Relaxed structures from a DFT study of an ordered alloy with S on 1 of 16 Cu sites in Cu (Fm-3m); neutral Cu15S cell of symmetry Im-3m, in tension along [110]

They can include metastable forms, forms that only their symmetry keeps from distorting, and reference structures, such as a clean host or a free molecule. Many lattices were held, and may come from another functional.

The crystal with its guest (Cu15S), relaxed in r2SCAN with the lattice free:
{"group": "Im-3m", "cell": {"a": 7.199}, "sites": [["Cu", "6b", 0, 0, 0.5], ["Cu", "24h", 0, 0.2532, 0.2532], ["S", "2a", 0, 0, 0]]}

The crystal with its guest (Cu15S), relaxed in r2SCAN with its tensile strain held at 1% and its other strains free:
{"group": "Fmmm", "cell": {"a": 7.137, "b": 10.198, "c": 10.283}, "sites": [["Cu", "4b", 0, 0, 0.5], ["Cu", "8c", 0, 0.25, 0.25], ["Cu", "8h", 0, 0.2466, 0.5], ["Cu", "8i", 0, 0, 0.254], ["Cu", "32p", 0.2472, 0.1265, 0.3734], ["S", "4a", 0, 0, 0]]}

The crystal with its guest (Cu15S), relaxed in r2SCAN with its tensile strain held at 2.5% and its other strains free:
{"group": "Fmmm", "cell": {"a": 7.037, "b": 10.223, "c": 10.436}, "sites": [["Cu", "4b", 0, 0, 0.5], ["Cu", "8c", 0, 0.25, 0.25], ["Cu", "8h", 0, 0.246, 0.5], ["Cu", "8i", 0, 0, 0.2553], ["Cu", "32p", 0.248, 0.1264, 0.3733], ["S", "4a", 0, 0, 0]]}

The crystal with its guest (Cu15S), relaxed in r2SCAN with its tensile strain held at 5% and its other strains free:
{"group": "Fmmm", "cell": {"a": 6.867, "b": 10.274, "c": 10.691}, "sites": [["Cu", "4b", 0, 0, 0.5], ["Cu", "8c", 0, 0.25, 0.25], ["Cu", "8h", 0, 0.2452, 0.5], ["Cu", "8i", 0, 0, 0.2571], ["Cu", "32p", 0.2494, 0.1262, 0.3732], ["S", "4a", 0, 0, 0]]}

The crystal with its guest (Cu15S), relaxed in r2SCAN with its tensile strain held at 10% and its other strains free:
{"group": "Fmmm", "cell": {"a": 6.479, "b": 10.429, "c": 11.2}, "sites": [["Cu", "4b", 0, 0, 0.5], ["Cu", "8c", 0, 0.25, 0.25], ["Cu", "8h", 0, 0.2438, 0.5], ["Cu", "8i", 0, 0, 0.2584], ["Cu", "32p", 0.2486, 0.1259, 0.1265], ["S", "4a", 0, 0, 0]]}

The crystal with its guest (Cu15S), relaxed in r2SCAN with its tensile strain held at 6.25% and its other strains free:
{"group": "Fmmm", "cell": {"a": 6.775, "b": 10.308, "c": 10.818}, "sites": [["Cu", "4b", 0, 0, 0.5], ["Cu", "8c", 0, 0.25, 0.25], ["Cu", "8h", 0, 0.2448, 0.5], ["Cu", "8i", 0, 0, 0.2576], ["Cu", "32p", 0.2499, 0.1261, 0.3732], ["S", "4a", 0, 0, 0]]}

The crystal with its guest (Cu15S), relaxed in r2SCAN with its tensile strain held at 8.75% and its other strains free:
{"group": "Fmmm", "cell": {"a": 6.581, "b": 10.384, "c": 11.072}, "sites": [["Cu", "4b", 0, 0, 0.5], ["Cu", "8c", 0, 0.25, 0.25], ["Cu", "8h", 0, 0.2442, 0.5], ["Cu", "8i", 0, 0, 0.2582], ["Cu", "32p", 0.2491, 0.126, 0.1266], ["S", "4a", 0, 0, 0]]}

The crystal with its guest (Cu15S), relaxed in r2SCAN with its tensile strain held at 7.5% and its other strains free:
{"group": "Fmmm", "cell": {"a": 6.68, "b": 10.344, "c": 10.945}, "sites": [["Cu", "4b", 0, 0, 0.5], ["Cu", "8c", 0, 0.25, 0.25], ["Cu", "8h", 0, 0.2445, 0.5], ["Cu", "8i", 0, 0, 0.258], ["Cu", "32p", 0.2496, 0.1261, 0.1267], ["S", "4a", 0, 0, 0]]}

The crystal with its guest (Cu15S), relaxed in PBEsol with the lattice free:
{"group": "Im-3m", "cell": {"a": 7.168}, "sites": [["Cu", "6b", 0, 0, 0.5], ["Cu", "24h", 0, 0.2524, 0.2524], ["S", "2a", 0, 0, 0]]}

The crystal with its guest (Cu15S), relaxed in PBEsol with its tensile strain held at 1% and its other strains free:
{"group": "Fmmm", "cell": {"a": 7.105, "b": 10.151, "c": 10.238}, "sites": [["Cu", "4b", 0, 0, 0.5], ["Cu", "8c", 0, 0.25, 0.25], ["Cu", "8h", 0, 0.2473, 0.5], ["Cu", "8i", 0, 0, 0.2532], ["Cu", "32p", 0.2481, 0.1261, 0.3738], ["S", "4a", 0, 0, 0]]}

The crystal with its guest (Cu15S), relaxed in PBEsol with its tensile strain held at 2.5% and its other strains free:
{"group": "Fmmm", "cell": {"a": 7.01, "b": 10.173, "c": 10.39}, "sites": [["Cu", "4b", 0, 0, 0.5], ["Cu", "8c", 0, 0.25, 0.25], ["Cu", "8h", 0, 0.2469, 0.5], ["Cu", "8i", 0, 0, 0.2544], ["Cu", "32p", 0.2488, 0.126, 0.3737], ["S", "4a", 0, 0, 0]]}

The crystal with its guest (Cu15S), relaxed in PBEsol with its tensile strain held at 5% and its other strains free:
{"group": "Fmmm", "cell": {"a": 6.841, "b": 10.221, "c": 10.643}, "sites": [["Cu", "4b", 0, 0, 0.5], ["Cu", "8c", 0, 0.25, 0.25], ["Cu", "8h", 0, 0.2459, 0.5], ["Cu", "8i", 0, 0, 0.2562], ["Cu", "32p", 0.2499, 0.1258, 0.1262], ["S", "4a", 0, 0, 0]]}

The crystal with its guest (Cu15S), relaxed in PBEsol with its tensile strain held at 10% and its other strains free:
{"group": "Fmmm", "cell": {"a": 6.451, "b": 10.379, "c": 11.15}, "sites": [["Cu", "4b", 0, 0, 0.5], ["Cu", "8c", 0, 0.25, 0.25], ["Cu", "8h", 0, 0.2439, 0.5], ["Cu", "8i", 0, 0, 0.2582], ["Cu", "32p", 0.2471, 0.1255, 0.1258], ["S", "4a", 0, 0, 0]]}

The crystal with its guest (Cu15S), relaxed in PBEsol with its tensile strain held at 6.25% and its other strains free:
{"group": "Fmmm", "cell": {"a": 6.747, "b": 10.255, "c": 10.77}, "sites": [["Cu", "4b", 0, 0, 0.5], ["Cu", "8c", 0, 0.25, 0.25], ["Cu", "8h", 0, 0.2454, 0.5], ["Cu", "8i", 0, 0, 0.257], ["Cu", "32p", 0.2491, 0.1257, 0.1262], ["S", "4a", 0, 0, 0]]}

The crystal with its guest (Cu15S), relaxed in PBEsol with its tensile strain held at 8.75% and its other strains free:
{"group": "Fmmm", "cell": {"a": 6.558, "b": 10.33, "c": 11.024}, "sites": [["Cu", "4b", 0, 0, 0.5], ["Cu", "8c", 0, 0.25, 0.25], ["Cu", "8h", 0, 0.2444, 0.5], ["Cu", "8i", 0, 0, 0.258], ["Cu", "32p", 0.2477, 0.1256, 0.126], ["S", "4a", 0, 0, 0]]}

The crystal with its guest (Cu15S), relaxed in PBEsol with its tensile strain held at 7.5% and its other strains free:
{"group": "Fmmm", "cell": {"a": 6.654, "b": 10.29, "c": 10.897}, "sites": [["Cu", "4b", 0, 0, 0.5], ["Cu", "8c", 0, 0.25, 0.25], ["Cu", "8h", 0, 0.2449, 0.5], ["Cu", "8i", 0, 0, 0.2576], ["Cu", "32p", 0.2484, 0.1256, 0.1261], ["S", "4a", 0, 0, 0]]}

The crystal with its guest (Cu15S), relaxed in RPBE with the lattice free:
{"group": "Im-3m", "cell": {"a": 7.393}, "sites": [["Cu", "6b", 0, 0, 0.5], ["Cu", "24h", 0, 0.2529, 0.2529], ["S", "2a", 0, 0, 0]]}

The crystal with its guest (Cu15S), relaxed in RPBE with its tensile strain held at 1% and its other strains free:
{"group": "Fmmm", "cell": {"a": 7.331, "b": 10.47, "c": 10.56}, "sites": [["Cu", "4b", 0, 0, 0.5], ["Cu", "8c", 0, 0.25, 0.25], ["Cu", "8h", 0, 0.2468, 0.5], ["Cu", "8i", 0, 0, 0.2538], ["Cu", "32p", 0.2475, 0.1264, 0.3735], ["S", "4a", 0, 0, 0]]}

The crystal with its guest (Cu15S), relaxed in RPBE with its tensile strain held at 2.5% and its other strains free:
{"group": "Fmmm", "cell": {"a": 7.233, "b": 10.493, "c": 10.717}, "sites": [["Cu", "4b", 0, 0, 0.5], ["Cu", "8c", 0, 0.25, 0.25], ["Cu", "8h", 0, 0.2461, 0.5], ["Cu", "8i", 0, 0, 0.2551], ["Cu", "32p", 0.2484, 0.1263, 0.3734], ["S", "4a", 0, 0, 0]]}

The crystal with its guest (Cu15S), relaxed in RPBE with its tensile strain held at 5% and its other strains free:
{"group": "Fmmm", "cell": {"a": 7.065, "b": 10.539, "c": 10.978}, "sites": [["Cu", "4b", 0, 0, 0.5], ["Cu", "8c", 0, 0.25, 0.25], ["Cu", "8h", 0, 0.2452, 0.5], ["Cu", "8i", 0, 0, 0.2572], ["Cu", "32p", 0.2498, 0.1261, 0.3734], ["S", "4a", 0, 0, 0]]}

The crystal with its guest (Cu15S), relaxed in RPBE with its tensile strain held at 10% and its other strains free:
{"group": "Fmmm", "cell": {"a": 6.672, "b": 10.689, "c": 11.501}, "sites": [["Cu", "4b", 0, 0, 0.5], ["Cu", "8c", 0, 0.25, 0.25], ["Cu", "8h", 0, 0.2434, 0.5], ["Cu", "8i", 0, 0, 0.2587], ["Cu", "32p", 0.2476, 0.1258, 0.1263], ["S", "4a", 0, 0, 0]]}

The crystal with its guest (Cu15S), relaxed in RPBE with its tensile strain held at 6.25% and its other strains free:
{"group": "Fmmm", "cell": {"a": 6.973, "b": 10.57, "c": 11.109}, "sites": [["Cu", "4b", 0, 0, 0.5], ["Cu", "8c", 0, 0.25, 0.25], ["Cu", "8h", 0, 0.2448, 0.5], ["Cu", "8i", 0, 0, 0.2578], ["Cu", "32p", 0.2495, 0.126, 0.1266], ["S", "4a", 0, 0, 0]]}

The crystal with its guest (Cu15S), relaxed in RPBE with its tensile strain held at 8.75% and its other strains free:
{"group": "Fmmm", "cell": {"a": 6.775, "b": 10.647, "c": 11.37}, "sites": [["Cu", "4b", 0, 0, 0.5], ["Cu", "8c", 0, 0.25, 0.25], ["Cu", "8h", 0, 0.2438, 0.5], ["Cu", "8i", 0, 0, 0.2584], ["Cu", "32p", 0.2483, 0.1259, 0.1264], ["S", "4a", 0, 0, 0]]}

The crystal with its guest (Cu15S), relaxed in RPBE with its tensile strain held at 7.5% and its other strains free:
{"group": "Fmmm", "cell": {"a": 6.876, "b": 10.606, "c": 11.239}, "sites": [["Cu", "4b", 0, 0, 0.5], ["Cu", "8c", 0, 0.25, 0.25], ["Cu", "8h", 0, 0.2443, 0.5], ["Cu", "8i", 0, 0, 0.2582], ["Cu", "32p", 0.2489, 0.126, 0.1265], ["S", "4a", 0, 0, 0]]}
